Calculated properties

Task: estimate the r2SCAN result for ZnO grown in a hydrogen ambient (10^−2 bar, 900 °C, anion share 0.9) with Li at a doping level of 10^15 cm⁻³ (remark: hydrogen from H2 or its compound with the anion, whichever gives it the lower chemical potential).
Answer: Fermi energy at 300 K 0.295 eV, acceptor binding energy 0.234 eV, log₁₀(solubility/cm⁻³) 20.66 and supersaturation Δμ -1.80 eV